Calculated properties

## ordered TiIn0.2Al0.8 (110) surface (P4/mmm)
r²SCAN results
specific surface energy: 1.66 J/m²